Computed values

Crystal & Space group & Case & Theory & Remark & Energy of substitution [eV] \\
\hline
Ca2PtSi & R3m & Au substituting for Pt, 1 in 7 & BEEF-vdW & doubtful: it includes the strain energy of another functional's geometry & 0.97 \\
BaPt3 & C2/m, monoclinic & lanthanum-on-barium substitution (La_Ba) (20-fold site), 1 in 9 & PBEsol & - & -1.22 \\